Computed values

HfFeNiAl (F-43m); r2SCAN (remark: metallic, and in good metals electrons carry most of the heat); bulk over shear modulus: 1.83; longitudinal sound speed: 5.32 km/s; transverse sound speed: 3.00 km/s; mean sound speed: 3.33 km/s; Debye temperature: 413 K; minimum lattice thermal conductivity: 1.1 W/(m K)
Mn4ZrYGe4 (P4/mmm, No. 123); r2SCAN; energy of formation: -0.48 eV per atom
BeCsAsO4 (Pna21, No. 33); r2SCAN + SOC; valence spin splitting: 0.00 meV; conduction spin splitting: 0.00 meV
Sc2HfGa9 (P4/mmm); r2SCAN; plasma frequency: 6.08 eV; rms Fermi velocity: 8.34 ×10⁵ m/s; resistivity times mean free path: 12.3 ×10⁻¹⁶ Ω m²; lowest plasma frequency: 6.07 eV; highest plasma frequency: 6.08 eV; resistivity times mean free path along best axis: 12.1 ×10⁻¹⁶ Ω m²